First-principles data

Task: estimate the PBEsol result for VInO4 (I4_1/a).
Answer: static ε_r 21

Q: What does PBE give for ordered Sc0.5Al0.5N (R-3m)?
A: The lowest zone-center optical phonon frequency (negative if imaginary) is 205.3 cm⁻¹, the direction-averaged optical dielectric constant is 8.036, the direction-averaged n(0) is 2.835 and the birefringence Δn (n_e − n_o) is -0.024.